First-principles data

ZnGa2SnN4 [I-4]
functional: r²SCAN
mean electron mass: 0.12 electron masses

K3LuTa2O8 [P-3m1]
functional: GGA-PBEsol
mean electron mass: 0.53 electron masses

SnGe2S6 [Fdd2]
functional: GGA-PBEsol
mean electron mass: 0.82 electron masses

ordered AlP0.4Sb0.6 [R3m]
functional: r²SCAN
mean electron mass: 0.18 electron masses

ScAuOSe [Cmme]
functional: r²SCAN
mean electron mass: 0.62 electron masses

CsKS [F-43m]
functional: WC
mean electron mass: 0.36 electron masses

Cd4HgZnTe6 [P3m1]
functional: GGA-PBEsol
remark: doubtful: the gap is so narrow that the bands may be inverted
mean electron mass: 0.03 electron masses

BaCdPt2O6 [Amm2]
functional: TASK
mean electron mass: 1.17 electron masses

KLaSi2O6 [Fm-3m]
functional: r²SCAN
mean electron mass: 0.33 electron masses

InSbS3 [C2/m]
functional: v2-sregTM
mean electron mass: 0.46 electron masses

ordered In0.2Ga0.8N [R3m]
functional: r²SCAN
mean electron mass: 0.13 electron masses

scheelite LuNbO4 [I41/a]
functional: r²SCAN
remark: doubtful
mean electron mass: 2.32 electron masses